V2Mo2O11 (No. 166) by r2SCAN+U → electronic part of the relative permittivity (εel) 6.55, wavenumber of the softest optical phonon -318 cm-1, frequency of the highest optical mode at the Γ point (LO–TO splitting included) 1073 cm-1, highest principal index of refraction 2.66, max. principal BEC of Mo 13.22 e
BaTaNbO6 (No. 146) by r2SCANh → electronic part of the relative permittivity (εel) 3.43, frequency of the lowest Γ-point optical mode 84 cm-1, frequency of the highest optical mode at the Γ point (LO–TO splitting included) 826 cm-1